DFT results

| Compound | Case | Method | Remark | Result |
|---|---|---|---|---|
| SiCl₂N(C(CH₃)(NCH(CH₃)₂))(CH(CH₃)₂) on Si-terminated CoSi₂(111) | - | rev-vdW-DF2 | - | smallest bond length between N of the adsorbate and Si of the surface 1.94 Å; smallest bond length between Si of the adsorbate and Co of the surface 2.22 Å; shortest bond from adsorbate Si to surface Si 2.81 Å; d_max(C-C) within the adsorbate 1.54 Å; longest carbon-nitrogen bond length in the adsorbate 1.50 Å; intra-adsorbate N–Si bond length 1.83 Å |
| HfCp(NMe2)3 adsorbed on bare NiSi(010), in the setting Pnma, whose b is the shortest axis | coverage 0.44 per nm², intact | vdW-DF2 | the thin slab distorts; the surface is metastable, as it has a lower form | shortest N_ads–Si_surf bond distance 2.05 Å |
| NMe3 adsorbed on dried amorphous SiO2, with strained, exposed Si and 1.4 free OH per nm² | undissociated, 0.69 molecules/nm² | r2SCAN+rVV10 | one small patch, and a learned potential made the glass; the surface is metastable, as it has a lower form | shortest N_ads–Si_surf bond distance 1.95 Å; maximum change in C–N bond length upon adsorption 0.047 Å; maximum change in C–H bond length upon adsorption -0.015 Å |